Calculated properties

At the G0W0@ωB97X-D3(BJ)//ωB97X-D3(BJ) level, gaseous ZnEt(OH) (name: ethyl(hydroxo)zinc) (remark: not checked against measurements) shows a binding energy of occupied level 2, counted from the highest, with levels of like energy grouped of 10.7 eV, a binding energy of occupied level 3, counted from the highest, with levels of like energy grouped of 11.6 eV, a binding energy of occupied level 4, counted from the highest, with levels of like energy grouped of 12.6 eV, a binding energy of occupied level 5, counted from the highest, with levels of like energy grouped of 13.0 eV, a binding energy of occupied level 6, counted from the highest, with levels of like energy grouped of 14.6 eV and a binding energy of occupied level 7, counted from the highest, with levels of like energy grouped of 14.8 eV.
According to r2SCAN, S replacing O (S_O) in alpha-quartz germanium oxide [P3121] (M_tot = 1 μ_B at q = +1, M_tot = 0 μ_B at q = 0) (remark: the same atoms are lower as another defect; such energies were too low in their lab check) has an Eem for electron capture at q = +1 (vertical, if radiative) of 2.50 eV, a vertical absorption energy for exciting an electron from the defect at charge 0 to the conduction band of 4.19 eV and a vertical photoionization energy for hole emission from charge state +1 of 1.71 eV.
At the PBEsol level, the (701) surface of nickel (Ni) [Fm-3m] (off-cut from (100), not reconstructed) (remark: not checked against measurements) shows an E_vac − EF of 4.89 eV. In experiments on Ni (Fm-3m), the work function is 4.96 eV (average value).
According to r2SCAN, the C-N pair (C_N–N_O) in sinoite (disilicon dinitride oxide) (charge +2, C1 symmetry, atom: the defect's C, with 1 N and 2 Si as neighbours) has a highest single-atom vibrational wavenumber with all other atoms frozen of 1129 cm-1, a second-highest vibrational wavenumber from the single-atom partial Hessian (all other atoms frozen) of 718 cm-1 and an Einstein wavenumber along the softest principal axis (all other atoms fixed) of 504 cm-1.